Simulation summary

[HSE06 hybrid DFT] intermetallic LiMoOsGa (space group #216): V/N = 14 Å^3/atom
[HSE12s+SOC] CsCl-type PdLi (space group Pm-3m) (remark: without LO-TO splitting): highest optical phonon frequency at Γ = 354 cm-1
[r2SCAN meta-GGA] Ti2Ag (space group I4/mmm) (remark: without LO-TO splitting): highest optical phonon frequency at Γ = 294 cm-1
[PET-OMat-S (machine-learned potential)] HfZrSiP (space group #160): elastic modulus C44 = 92.08 GPa, VRH Poisson's ratio = 0.283, longitudinal sound velocity v_l (polycrystalline) = 5.368 km s⁻¹, aggregate shear-wave velocity V_S = 2.953 km s⁻¹, θ_D from elastic constants = 367.0 K
[DFT-LDA] RbAgZnSe₂ (rubidium silver zinc selenide) (space group #67): V/N = 26 Å^3/atom
[r2SCAN meta-GGA] intermetallic ZrAgGa (space group #38): formation energy from the elements = -0.4 eV/atom
[DFT (PBEsol)] Ta₂ZrTiN₄ (tantalum zirconium titanium nitride) (space group #156): formation energy from the elements = -1.5 eV/atom
[PET-MAD-S 1.6 (machine-learned potential)] D019 LaAl₃: V/N = 22 Å^3/atom